DFT results

Sr₂TeSeV₄O₁₆ (#12) was studied in r2SCAN meta-GGA, where its conduction-band effective mass equals 1.13 m_0. Within TASK, K2Li3AgV2O8 (P-4) is found to have a conduction-band effective mass of 2.78 m_0. Sr₂AsBr (#141) was studied in GLLB-SC, where its conduction-band effective mass equals 0.44 m_0. Within MS2, Na₃NbSe₄ (#217) is found to have a conduction-band effective mass of 0.95 m_0. CrGaSe₃ (#11) was studied in rVV10, where its conduction-band effective mass equals 0.50 m_0. Within r2SCAN meta-GGA, Ca₄PoTe₃ (#221) is found to have a conduction-band effective mass of 0.36 m_0. Within r2SCAN meta-GGA, K₃Na₃Cd₃Sn₂PbS₁₂ (#5) is found to have a conduction-band effective mass of 0.56 m_0. Within r2SCAN+D3(BJ), LiH3S2 (C2/m) is found to have a conduction-band effective mass of 0.55 m_0.